First-principles data

Q: What does LDA on r²SCAN+rVV10 geometries give for a slab model of the orthorhombic Pca21 HfO2 (001) surface (free-standing, 6 cation layers) (polar c axis, 1 O replaced by 2 F apiece on each surface per 26 Å² cell, faces labeled by the as-cut polarization) (remark: not checked against measurements)?
A: The ΔE_bulk of the parent phase relative to the m-phase (P21/c) is 48.6 meV per cation.

Q: What does r²SCAN+rVV10 give for a free-standing (101) film of 4 cation layers cut from polar orthorhombic (Pca21) ZrO2 (polar axis c, 1×2 cell, with 1 × (O²⁻ added on the positive face and O²⁻ taken off on the negative face) per 74 Å² cell) (remark: not checked against measurements)?
A: The ΔE_bulk of the parent phase relative to the m-phase (P21/c) is 34.8 meV per cation.

Task: estimate the PBEsol on r²SCAN+rVV10 geometries result for a slab model of the orthorhombic Pca21 Hf0.5Zr0.5O2 (001) surface (free-standing, 6 cation layers) (clean slab, c as the polar axis, Hf layers alternating with Zr layers, sides named by the initial, as-cut polarization) (remark: not checked against measurements).
Answer: ΔE_bulk of the parent phase relative to the m-phase (P21/c) 55.8 meV per cation